Ge2Sn4Se5Te [No. 156], (11-20) in-plane biaxial strain of -1% / N12 / computed band gap: 0.25 eV